Computed values

formula; symmetry; method; remark; energy of mixing from Hf3NiC and Hf3NiO in the Cmcm structure [meV/atom]
Ni2Hf6CO; C2/m, #12; HSEsol; doubtful: it includes the strain energy of another functional's geometry; -27.87